Calculated properties

[SevenNet-l3i5 (machine-learned potential)] In5Bi [R32], neutral oxygen interstitial, In-rich limit, 24-atom supercell (remark: doubtful: the cells may differ in a second way, such as a distortion that only some of them made, so their differences needn't come from the stated change): E_f = -2.06 eV
[BLYP] cadmium iron oxide (CdFe2O4) [I41/amd], neutral cadmium vacancy defect, pure-element reservoirs, 28-atom supercell (remark: doubtful: it includes the strain energy of another functional's geometry): E_f = 2.12 eV
[TM] ScHf3Al8 [P3m1], neutral aluminum vacancy defect (site 3 of 4), pure-element reservoirs, 36-atom supercell (remark: doubtful: it includes the strain energy of another functional's geometry): E_f = 2.16 eV
[GGA-PBEsol] NaAu3HfTe4 [P-43m], neutral Na vacancy, 36-atom cell, from the pure elements: E_f = 1.27 eV